{"compound": "monoclinic hafnia", "system": "complex formed by an oxygen vacancy and barium at the hafnium position (V_O–Ba_Hf), S = 1/2 center of charge -1 and roughly C1 symmetry, on the O site coordinated by 3 Hf at 2.08 Å on average", "method": "r²SCAN on HSE06 geometries", "summed spin population Σρ(Ba) [electrons]": 0.17, "summed spin population Σρ(Hf) [electrons]": 0.54, "summed spin population Σρ(O) [electrons]": 0.30}